Simulation summary

aqueous [CrCl(H2O)4]⁺, square pyramidal, quintet; B3LYP-D4/C-PCM with no outer waters; r(Cr–Cl) 2.346 angstrom; minimum Cr–O(H2O) bond distance 2.075 angstrom; maximum Cr–O(water) bond length 2.367 angstrom
[CrO3Cl2]²⁻ in aqueous solution, trigonal bipyramidal, singlet; B3LYP-D4/C-PCM with no outer waters; r(Cr–Cl) 2.499 angstrom; r(Cr-oxo) 1.609 angstrom
CrCl6³⁻ (aq), octahedral, quartet; B3LYP-D4/C-PCM with no outer waters; r(Cr–Cl) 2.422 angstrom